{"compound": "HgCr2O4", "space_group": "Fd-3m", "system": "In substituting for Hg, 1 in 4", "method": "PBEsol+DMFT", "maximum long-time d-shell magnetic moment in the paramagnetic phase [μB]": 2.941, "largest instantaneous d-shell moment m_inst [μB]": 3.071}
{"compound": "SnRh6Sb", "space_group": "Fm-3m, cubic", "system": "neutral tin vacancy defect, 32-atom simulation cell", "method": "PBEsol+DMFT", "maximum long-time d-shell magnetic moment in the paramagnetic phase [μB]": 0.111, "largest instantaneous d-shell moment m_inst [μB]": 1.254}